Simulation summary

With DFT-PBEsol, we obtain for Pt3MoSi5 (P3m1) a theoretical band gap of 0.00 eV.
Calculations on In3WMn4 (P4/mmm) (using the Ti4WIn3 cell parameters) with DFT-PBEsol yield a magnetization M of 1.37 μB per atom.